DFT results

With TASK, we obtain for near-interfacial V_O defect containing 2 added H atoms, a-Al2O3 on a-SiO2 (in the amorphous Al2O3, 1.2 Å away from interface 1) (remark: one site in one model; the passivant doesn't stay bonded at the defect; includes a wider rearrangement of the stack; an unsure charge correction; the same calculation in HSE06 missed its lab check) a +4/+2 trap level above the valence band edge of amorphous Al2O3 of 2.14 eV.